Calculated properties

We ran PBE on HfZrMo$_{2}$N$_{4}$ in #187 and found that its average DOS within approximately ±0.4 eV of the Fermi level is 0.292 states/eV per atom.